First-principles data

VCrB4 (R3m) by DFT (PBEsol) => net moment 0.00 μB per atom
K2ThO3 (C2/c) by HSE06 hybrid DFT => calculated least direct gap 5.26 eV
K4TaSe4F (P-43m) by r2SCAN meta-GGA => net moment 0.00 μB per atom
LiSbP2Se6 (R-3) by evGW0 => calculated band gap 2.36 eV